First-principles data

| crystal | symmetry | case | theory | result |
|---|---|---|---|---|
| tetragonal Rh<sub>2</sub>CeP<sub>2</sub> | P4/nmm, tetragonal | - | MACE-MPA-0 (machine-learned potential) | energy of formation -1.14 eV/atom |
| Nb2PtNiSi2 | P21/m | - | GGA-PBEsol | density of states within about 0.4 eV of the Fermi level 0.519 states/eV per atom |
| tetragonal BeSeO<sub>4</sub> | I-4, tetragonal | on the lattice of BeSO4 | B3LYP | calculated band gap 6.42 eV |
| tetragonal ordered Sn<sub>0.5</sub>Ge<sub>0.5</sub>O | P4/nmm, tetragonal | +0.8% biaxial strain in the (001) plane | r2SCAN+rVV10 | calculated smallest direct gap 2.204 eV |